| crystal | space group | method | energy relative to the composition-weighted average of ZrS and ZrSe in their I41md forms [meV atom⁻¹] |
|---|---|---|---|
| ordered ZrSe₀.₅S₀.₅ | Pc | r²SCAN+SOC | 24.58 |